Simulation summary

Calculations on a neutral vacant P site (site 5 of 6) in In<sub>3</sub>GaAl<sub>2</sub>P<sub>6</sub> in Pm (24-atom supercell) with RS-DDH (remark: doubtful: a missing or small moment may come from starting with too little spin, or none) yield a calculated widest gap near the Fermi level of 0.755 eV, a calculated gap between filled and empty levels of 0.000 eV, a net spin moment of the cell of 0.000 μB and a largest spin moment on one atom of 0.000 μB.
Calculations on ordered W<sub>0.75</sub>Mo<sub>0.25</sub>S<sub>0.75</sub>Se<sub>1.25</sub> in Pm with GW (G0W0@r2SCAN) yield a calculated widest gap near the Fermi level of 1.393 eV and a calculated gap between filled and empty levels of 1.393 eV.
Calculations on CuGaW2O8 in C2/c with r2SCAN meta-GGA yield a calculated widest gap near the Fermi level of 0.883 eV and a calculated gap between filled and empty levels of 0.883 eV.
Calculations on neutral interstitial F in cadmium hexafluorozirconate in Fm-3m (32-atom supercell) with HSE06 hybrid DFT (remark: doubtful: the cells may be in different spin or electronic states, so their differences needn't come from the stated change) yield a calculated widest gap near the Fermi level of 5.382 eV and a calculated gap between filled and empty levels of 2.851 eV.
Calculations on substitutional Ga on the W site in scheelite-type barium tungsten oxide in I4<sub>1</sub>/a (1 of 8 replaced) with r2SCAN meta-GGA yield a calculated widest gap near the Fermi level of 3.687 eV and a calculated gap between filled and empty levels of 0.324 eV.
With DFT (PBEsol), we obtain for a neutral vacant Li site (site 3 of 5) in Li<sub>8</sub>TeSe<sub>3</sub>O<sub>16</sub> in P2 (28-atom supercell) (remark: doubtful: the cell, or its vacuum, may be too small for this result) a calculated widest gap near the Fermi level of 1.466 eV and a calculated gap between filled and empty levels of 0.499 eV.
With r2SCAN meta-GGA, we obtain for Cd6S4SeTe in R3 a calculated widest gap near the Fermi level of 1.212 eV and a calculated gap between filled and empty levels of 1.212 eV.
With PBE0, we obtain for a neutral O vacancy (3-fold site) in Zr3TiO8 in I-42m (24-atom cell) a calculated widest gap near the Fermi level of 3.018 eV and a calculated gap between filled and empty levels of 2.167 eV.
Calculations on a neutral vacant Pb site (site 3 of 4) in ordered PbS<sub>0.5</sub>Se<sub>0.125</sub>Te<sub>0.375</sub> in P-1 (32-atom supercell) with r2SCAN meta-GGA yield a calculated widest gap near the Fermi level of 1.017 eV and a calculated gap between filled and empty levels of 0.000 eV.
With HSE06 hybrid DFT, we obtain for a neutral Hg vacancy in Hg2SSe in I-42d (32-atom cell) a calculated widest gap near the Fermi level of 0.428 eV and a calculated gap between filled and empty levels of 0.000 eV.
With DD-r2SCANH, we obtain for substitutional Co on the Ni site in CdNiC<sub>2</sub>O<sub>6</sub> in R-3 (1 of 7 replaced) a calculated widest gap near the Fermi level of 5.968 eV, a calculated gap between filled and empty levels of 5.968 eV, a net spin moment of the cell of 15 μB and a largest spin moment on one atom of 2.744 μB.
With HSE06 hybrid DFT, we obtain for a neutral Ag-on-S antisite defect (5-fold site) in Ag<sub>3</sub>Bi<sub>3</sub>ZrS<sub>8</sub> in R-3m (30-atom supercell) a calculated widest gap near the Fermi level of 1.041 eV and a calculated gap between filled and empty levels of 0.000 eV.